| crystal | case | functional | remark | common logarithm of the defect's diffusion coefficient in cm² s⁻¹, charge state +2, 100 °C | common logarithm of the defect's diffusion coefficient in cm² s⁻¹, charge state +2, 200 °C | common logarithm of the defect's diffusion coefficient in cm² s⁻¹, charge state +2, 300 °C | common logarithm of the defect's diffusion coefficient in cm² s⁻¹, charge state +2, 400 °C |
|---|---|---|---|---|---|---|---|
| missing oxygen atom in amorphous In-Ga oxide with an In-to-Ga atomic ratio of 1:1 | S8 (180-atom structural model) | DD-PBE0 + transition-state theory with r2SCAN prefactors | a learned potential made the glass; not checked against measurements | -24.2 | -19.2 | -16.0 | -13.8 |